First-principles data

Crystal	Case	Functional	Remark	Result
reduced-density amorphous InGaZnO4 (ρ = 5.24 g cm⁻³)	O atom (bonded to 1 Ga and 3 Zn; 3.20 Å from the defect) at an O vacancy holding one H (charge -1; as H on metal; the missing O was bonded to 1 In and 2 Zn; nearest metals In at 1.7 Å, Zn at 1.8 Å, Zn at 1.9 Å, Zn at 2.5 Å and Zn at 3.2 Å)	LAK on r2SCAN geometries	such values missed their lab check; a learned potential made the glass; metals trap two of the electrons, and in HSE06 such forms are almost never as stable as charge +1	quadrupole coupling C_Q of ¹⁷O -2.62 MHz
zinc- and titanium-codoped wurtzite AlN, with 8.33% and 8.33% of cation sites occupied, respectively	(0001) film at -1% biaxial strain, one quasi-random Al40Zn4Ti4N48 cell, single domain	LDA	not checked against measurements	elastic constant C11 379 GPa; elastic constant C12 162 GPa; elastic constant C13 125 GPa; elastic constant C33 348 GPa; elastic constant C44 99 GPa
gas-phase dissociation c-Si6H12 → H11Si6 (SMILES [SiH]1[SiH2][SiH2][SiH2][SiH2][SiH2]1) + H	parent molecule: cyclohexasilane	B2GP-PLYP-D3(BJ)//ωB97X-D3(BJ)	not checked against measurements	bond dissociation energy at 0 K 3.51 eV
otherwise clean Si(001)-2×1	reaction PH2* → PH* + H* (decomposition of an adsorbed fragment; the group's H moves to a surface Si atom that is two bonds from its site, and its P atom bonds to a surface Si atom that is two bonds from its site) at the two atoms of one dimer (Si-PH2 and Si-H), 2.36 nm² cell	r2SCAN+rVV10	a bare dimer is flat rather than buckled in some state	zero-point correction to the activation barrier -0.11 eV
Ir(C2H4)2 adsorbed on Ir(111)	-	r2SCAN+rVV10//rev-vdW-DF2	the same calculation in rev-vdW-DF2 missed its lab check	formation energy (against Ir(s), CH4(g) and H2(g)) 3.43 eV
substitutional Cu on the W site in amorphous W4N	mean over sites	PBEsol on r2SCAN geometries	not checked against measurements; a learned potential made the glass	substitution energy (against bulk Cu and bulk W) 0.56 eV
shorted MIM structure with TaN(001) plates and a (001)-oriented Pca2_1 HfO2 insulator	8 cation planes thick, rock-salt TaN strained to fit the film, abrupt single-domain model, polarization counted from cubic fluorite	PBEsol on r2SCAN+rVV10 geometries	the same calculation in r2SCAN+rVV10 missed its lab check; the electrode is strained by up to 6.4%; an electrode reconstructed; includes any change in the interface's bonding	change in the electron barrier on polarization switching (pointing away from the electrode minus toward it) 0.69 eV
gaseous Mo(NMe2)⁻	quintet, anion of: (dimethylamido)molybdenum	ωB97X-D3(BJ)	-	zero-point energy 2.169 eV
tetragonal (P42/nmc) HfO2:Sr with Sr at a cation-site fraction of 3.12% and compensating V_O at an O-site fraction of 1.56%	clamped to the polar phase's (111) plane at +2% biaxial strain, in its own lowest orientation, one quasi-random Hf31SrO63 cell	GGA-PBEsol	not checked against measurements; the tetragonal cell is distorted, and is tetragonal only on average	calculated band gap (counting any defect levels) 4.14 eV
amorphous In-Ga oxide (In:Ga = 3:1)	In atom (bonded to 5 O and 1 H; to 6 O without the defect; 2.17 Å from the defect) at an O vacancy holding one H (charge +1; as H on metal; the missing O was bonded to 3 In; nearest metals In at 2.0 Å, In at 2.1 Å, In at 2.2 Å, In at 3.7 Å and In at 3.7 Å)	HSE06 on r2SCAN geometries	such values missed their lab check, which had only other elements; a learned potential made the glass	quadrupole coupling C_Q of ¹¹⁵In -161 MHz
an interstitial O2 molecule in amorphous In-Ga-Zn oxide (In:Ga:Zn = 1:3:6)	at a site beside a void where it rests at charge 0 as a triplet O2 molecule, with O bonded to no metal, and O bonded to no metal, Fermi level at the conduction band minimum, against O2 gas	HSE	a learned potential made the glass; not checked against measurements, and a related check on crystals missed; without dispersion; one site in one model	formation energy (charge 0) 0.39 eV; formation energy (charge -1) 0.09 eV; formation energy (charge -2) -0.63 eV
2,2,6,6-tetramethyl-3,5-heptanedione (enol) adsorbed on α-cristobalite SiO2(101) with 2.4 OSiMe3 and 2.4 OH per nm²	coverage 0.61 per nm², intact	RPBE-D3//r2SCAN+rVV10	not checked against measurements; one of several forms of this termination	adsorption energy (negative if bound) -0.70 eV
single W adatom on the Mo_0.75In_0.25 top layer of Mo(110)	-	transition-state theory on RPBE with r2SCAN+rVV10's prefactor	not checked against measurements; the added element's arrangement is assumed	rate per path of hopping in the easiest direction (25 °C) 1e-23 s⁻¹; rate per path of hopping in the easiest direction (100 °C) 1.7e-16 s⁻¹; rate per path of hopping in the easiest direction (250 °C) 2.9e-08 s⁻¹; rate per path of hopping in the easiest direction (400 °C) 0.0011 s⁻¹
non-crystalline Al2O3 with 7.2 surface OH groups per square nanometer	reaction OH* + aniline → NHPh* + H2O, 1.11 nm² cell, gas at 10 Pa	transition-state theory on HSE06-D3(BJ)//r2SCAN+rVV10	not checked against measurements; one patch of a glass that a learned potential made; the slab has a lower form	Arrhenius activation energy of desorption of the gaseous product (250 °C) 0.50 eV; log10 of the rate constant of desorption of the gaseous product in s⁻¹ (250 °C) 10.9
the second intermediate in the aqueous cleavage of the Si-N bond of Si(NH2)2-NH in the ring Si(NH2)2NH(SiH2NH) (a cluster model of silicon nitride) by water	3 further explicit waters, in pure water, associative path; at this point: adduct	ωB97M-V/SMD//B3LYP-D4	-	Si-N Wiberg bond order (bond to the leaving group) 0.38; intrinsic atomic orbital charge on the central Si 1.73 e; intrinsic atomic orbital charge on the leaving N -0.97 e; Si-O Wiberg bond order (new bond) 0.75
amorphous Si3N4 bearing 4.3 NH2 groups and 4.3 NH groups per square nanometer	C atom (in C6H10; bonded to 2 C, and to N of the surface) of reacted 3-hexyne (inserted into a surface Si-N bond), coverage 0.86 per nm²	HSE06 ΔSCF on r2SCAN+rVV10 geometries	not checked against measurements; one small patch, and a learned potential made the glass; the surface is metastable, as it has a lower form; other products may be lower	core-level C 1s binding-energy shift (relative to C bonded to 2 C in gaseous hexyne) -0.58 eV